Calculations on LiAg4 [Immm] with optB86b-vdW yield a density of states within about 0.2 eV of the Fermi energy of 0.265 states/eV per atom. Calculations on Pb1 Se1 Te2 Zn2 [P3m1] (at 2 GPa) with DFT-HSE06 yield a computed direct gap E_g,dir of 1.258 eV. With r²SCAN+D3(BJ)-ATM, we obtain for Nb11 Ta1 [Cmmm] (at 6 GPa) a mean atomic volume of 17.3 Å3/atom. Calculations on Cd1 Ge1 K2 Se4 [I-4] with PET-MAD-S 1.6 (machine-learned potential) (remark: without LO-TO splitting) yield an ω_max(Γ) of 268 cm⁻¹.